First-principles data

Q: What does HSE06 hybrid DFT give for Sn_In in Ag2InSe2S [Cc] (on 1 of 6 sublattice sites)?
A: The average DOS within approximately ±0.4 eV of the Fermi level is 0.420 states/eV per atom.